Simulation summary

## α-cristobalite SiO₂(101) slab terminated by 4.9 single Si–OH groups per nm² of surface, etch step (*O)SiF3 + H2S(g) → *OH + SiF3(SH)(g) (H2S breaking the last Si-O back bond; once the site has reacted with 2 HF), supercell cross-section 1.63 nm²
r2SCAN+rVV10 results
remark: charges from the smooth valence density
partial charge (Bader) on the reacting silicon at the transition state: 3.20 e
partial charge (Bader) on the reacting oxygen at the transition state: -1.53 e
partial charge (Bader) on the reacting sulfur at the transition state: -0.46 e
partial charge (Bader) on the reacting hydrogen at the transition state: 0.52 e